Calculated properties

gas-phase ion-pair process e⁻ + GeH₃(SH) → GeH₃⁺ + SH⁻ + e⁻ by r2SCAN-D4//ωB97X-D3(BJ) (remark: not checked against measurements) -> reaction threshold energy from thermochemistry at 0 K 9.14 eV
gas-phase dissociation Ti(OEt)⁻ → Ti + OEt⁻ by ωB97M-V//ωB97X-D3(BJ) (remark: not checked against measurements; a ground state's spin is unsure) -> dissociation energy at 0 K 3.01 eV